Computed values

trigonal MgCdZn8O10 (P3m1) / MS2 / electron effective mass m* 0.16 m0
SnPbI4 (P2/m) / r2SCAN meta-GGA / electron effective mass m* 0.34 m0
LiSbSe2 (Cm) / GGA-PBE (remark: doubtful: the gap is so narrow that the bands may be inverted) / electron effective mass m* 0.06 m0
TiSi5C6 (P3m1) / GGA-PBEsol / electron effective mass m* 0.52 m0